Calculated properties

[r2SCAN+SOC] BaLa2Cd (P4mm): volume = 38.4 Å³ per atom
[PET-OMAD-S+D3(BJ) (machine-learned potential)] InAl4As2Sb3 (Cm), +2% uniaxial strain along [010], other dimensions held: energy relative to the unstrained cell = 3.250 meV/atom, uniaxial stress, positive in tension = 1.940 GPa
[optB88-vdW] AlBAs2 (P-4m2), -0.75% biaxial strain in the (001) plane: volume = 18.4 Å³ per atom
[GGA-PBEsol] CoPt2 intermetallic (C2/m): computed band gap = 0.00 eV
[r2SCAN+D3(BJ)-ATM] KInC2O6 (R-3), +1.6% biaxial strain in the (0001) plane: static dielectric constant = 7.0
[r²SCAN] ZrZnBi (I4/mmm): density = 8.883 g/cm³, mean distance to the nearest neighbour = 2.911 Å, lattice constant a = 4.376 Å, lattice constant c = 14.28 Å, mean distance from the Zr site to its 12 nearest neighbours = 3.066 Å
[M11-L] Zr2Al intermetallic (I4/mcm): density of states within about 0.2 eV of the Fermi level = 1.060 states/eV per atom
[LDA (VWN)] tin telluride SnTe2 (I4/mmm): density of states within about 0.2 eV of the Fermi level = 0.614 states/eV per atom
[GGA-PBEsol] NaCaLaBr6 (P3): formation energy = -2.06 eV per atom
[mBJ] CsLiPdH2 (I4mm): hole mass (harmonic mean over directions) = 0.496 m_e
[HISS] beryllium cadmium zinc sulfide BeCd2ZnS4 (R3m): computed smallest direct gap = 3.072 eV
[rVV10] SnGeO2 (P4/nmm), -1% uniaxial strain along [100] (remark: without LO-TO splitting): highest zone-center phonon = 506 cm⁻¹
[HSE] Nb3Ru4Ir intermetallic (I4/mmm): lowest optical phonon at the zone centre (negative if imaginary) = 91.90 cm⁻¹
[GGA-PBEsol] LuPd2Ag intermetallic (P4/mmm) (remark: without LO-TO splitting): highest zone-center phonon = 180 cm⁻¹
[HSE] Ge4Si3C (Pm), -2.4% biaxial strain in the (100) plane: volume = 17.9 Å³ per atom
[MACE-MPA-0 (machine-learned potential)] hafnium zirconium oxide Hf3ZrO8 (P1): volume = 11.9 Å³ per atom